DFT results

1. trigonal InSb4Te7 (space group P-3m1, no. 164), neutral V_Te center (site 4 of 4), supercell size: 36 atoms, reference: pure elements: MS0 (remark: doubtful: it includes the strain energy of another functional's geometry) formation enthalpy 1.4 eV
2. tetragonal Al2CuPd (space group P4/mmm, no. 123), neutral V_Al center, supercell size: 32 atoms, reference: pure elements: HSE06 (remark: doubtful: it includes the strain energy of another functional's geometry) formation enthalpy 1.4 eV
3. monoclinic Au2Cs3KP2 (space group Pm, no. 6), neutral F_i center, supercell size: 32 atoms, reference: pure elements: r²SCAN formation enthalpy -4.2 eV
4. triclinic CGeSi (space group P1, no. 1), neutral Si_Ge center (site 1 of 4), supercell size: 48 atoms, reference: pure elements: HSE06 (remark: doubtful: it includes the strain energy of another functional's geometry) formation enthalpy -0.3 eV
5. Ca3Ag2Al7 (space group R-3m), neutral Ca vacancy (20-fold site), 48-atom cell, from the pure elements: PBEsol formation enthalpy 3.0 eV
6. FrOsF6 (space group R-3), neutral Li interstitial, 24-atom cell, from the pure elements: AM05 (remark: doubtful: it includes the strain energy of another functional's geometry) formation enthalpy -2.6 eV
7. tetragonal NbRu6Ta2Ti3 (space group I4mm, no. 107), neutral Ta_Ti center (site 2 of 3), supercell size: 24 atoms, reference: pure elements: optPBE-vdW (remark: doubtful: it includes the strain energy of another functional's geometry) formation enthalpy 1.2 eV
8. hexagonal In3Zr5 (space group P63/mcm, no. 193), neutral O_i center, 32-atom supercell, In-rich conditions: MS0 (remark: doubtful: it includes the strain energy of another functional's geometry) formation enthalpy -5.7 eV